Simulation summary

1. silver indium sulfide (AgInS2) (space group R-3m, #166): PET-OMat-S (machine-learned potential) C11 115.4 GPa, C12 50.70 GPa, C13 48.47 GPa, C33 90.86 GPa, C44 -7.47 GPa
2. Ir3Hf2 (space group I4/mmm, #139): PET-OMAD-S (machine-learned potential) C11 153.9 GPa, C12 304.7 GPa, C13 178.8 GPa, C33 262.4 GPa, C44 33.16 GPa, maximum zone-centre vibrational frequency of the computational cell 172.9 cm-1
3. Mo2Ti2GeSi (space group P4mm, #99): SevenNet-l3i5 (machine-learned potential) C11 203.4 GPa, C12 213.2 GPa, C13 102.6 GPa, C33 326.5 GPa, C44 87.36 GPa, maximum zone-centre vibrational frequency of the computational cell 380.9 cm-1
4. Rh2TiSi (space group I4/mmm, #139): PET-OMat-S (machine-learned potential) C11 221.3 GPa, C12 244.4 GPa, C13 161.7 GPa, C33 314.0 GPa, C44 66.42 GPa
5. InMg2Pt3 (space group P4/mmm, #123): PET-OMat-S (machine-learned potential) C11 136.5 GPa, C12 140.1 GPa, C13 95.20 GPa, C33 225.2 GPa, C44 61.46 GPa, maximum zone-centre vibrational frequency of the computational cell 329.2 cm-1
6. T-yttrium tantalate (space group I41/a, #88): SevenNet-0 (machine-learned potential) C11 219.7 GPa, C12 123.9 GPa, C13 68.45 GPa, C33 193.3 GPa, C44 26.60 GPa, maximum zone-centre vibrational frequency of the computational cell 788.6 cm-1
7. RbCs2Cu3P2 (space group R-3m): PET-OMat-S+D3(BJ) (machine-learned potential) C11 33.66 GPa, C12 13.14 GPa, C13 20.56 GPa, C33 53.32 GPa, C44 5.15 GPa, maximum zone-centre vibrational frequency of the computational cell 360.2 cm-1
8. L10 FeNi: HISS (remark: doubtful: the result may have an error that comes from the set-up or the analysis) C11 1.46 GPa, C12 103.8 GPa, C13 261.3 GPa, C33 165.0 GPa, C44 -218.9 GPa
9. Ta4MoWFe2 (space group P4/mmm), 1 + 1 superlattice: GGA-PBEsol C11 382.4 GPa, C12 178.2 GPa, C13 162.8 GPa, C33 418.3 GPa, C44 69.50 GPa, VRH Poisson's ratio 0.346
10. BaSnN2 (space group I-42d): PET-OMat-S (machine-learned potential) C11 174.6 GPa, C12 52.08 GPa, C13 64.53 GPa, C33 63.93 GPa, C44 -8.58 GPa
11. Bi2SnGa2 (space group I4/mmm, #139): PET-OMAD-S (machine-learned potential) C11 49.69 GPa, C12 54.37 GPa, C13 49.69 GPa, C33 68.20 GPa, C44 6.92 GPa
12. TiNbAl2 (space group P4/mmm), 3 + 3 superlattice: r²SCAN C11 284.3 GPa, C12 50.11 GPa, C13 90.71 GPa, C33 213.4 GPa, C44 121.1 GPa